Calculated properties

[r²SCAN+rVV10] Li8Zn2As2Se3 (R-3m, no. 166): shear modulus G = 33 GPa, elastic modulus (E) = 79 GPa
[r²SCAN+rVV10] RbNa2As (Pmmn, no. 59): shear modulus G = 9 GPa, elastic modulus (E) = 23 GPa
[r²SCAN+U] PdWO4 (C2/c, no. 15): shear modulus G = 14 GPa, elastic modulus (E) = 34 GPa
[r²SCAN+U] Sm2AlCrO6 (P21/c, no. 14): shear modulus G = 110 GPa, elastic modulus (E) = 279 GPa
[DFT (r2SCAN)] Cu9Nb8O24 (C2/m, no. 12): shear modulus G = 29 GPa, elastic modulus (E) = 78 GPa
[r²SCAN+D4] NbS2I2 (C2/m): shear modulus G = 12 GPa, elastic modulus (E) = 29 GPa
[DFT (r2SCAN)] Zr5Pd4CuSn5 (Imm2, no. 44): shear modulus G = 60 GPa, elastic modulus (E) = 156 GPa
[DFT (r2SCAN)] Ti2WN4 (Cmmm, no. 65): shear modulus G = 156 GPa, elastic modulus (E) = 381 GPa
[DFT (r2SCAN)] PdTe3 (R-3m, no. 166): shear modulus G = 17 GPa, elastic modulus (E) = 46 GPa
[DFT (r2SCAN)] CaMnSiO5 (C2/c, no. 15): shear modulus G = 73 GPa, elastic modulus (E) = 189 GPa
[DFT (r2SCAN)] ScNb2Os4Al (P4/mmm, no. 123): shear modulus G = 136 GPa, elastic modulus (E) = 346 GPa
[r²SCAN+U] MgNi2O3 (P4/mmm, no. 123): shear modulus G = 119 GPa, elastic modulus (E) = 296 GPa
[DFT (r2SCAN)] HfN2 (I4/mcm, no. 140): shear modulus G = 183 GPa, elastic modulus (E) = 454 GPa
[DFT (r2SCAN)] K2CaF4 (I4/mmm, no. 139): shear modulus G = 21 GPa, elastic modulus (E) = 53 GPa
[r²SCAN+rVV10] Cs2Sb2TeSe3 (P-1, no. 2): shear modulus G = 8 GPa, elastic modulus (E) = 21 GPa
[DFT (r2SCAN)] Li4Cu2Zn7Al4Se16 (I-42m, no. 121): shear modulus G = 26 GPa, elastic modulus (E) = 68 GPa